DFT results

1. amorphous SiO2 with 4.1 OH per 100 Å² of surface, reaction O-H* + CoCp2 → O-Co(C5H5)* + CpH (CoCp2 = bis(cyclopentadienyl)cobalt) at a full inhibitor layer of (dimethylamino)trimethylsilane (bound by SiMe3(NMe2) + H* → SiC3H9* + C2H7N; 2.8 per nm²), 1.45 nm² supercell: HSE06-D3(BJ)//r2SCAN+rVV10 (remark: not checked against measurements; a higher saddle may lie on the way; from a constrained structure, not a true saddle; one patch of a glass that a learned potential made; the slab has a lower form) E_TS relative to the separated reactants 2.84 eV, activation energy E_a referenced to the adsorbed state 3.37 eV, change in transition-state energy due to the inhibitor (inhibited − uninhibited, most favorable site on each) 2.70 eV